[MS-B86bl] CdHgZn2Se4 (cadmium mercury zinc selenide) (P-42m): hole effective mass mh* harmonically averaged over directions = 0.147 m₀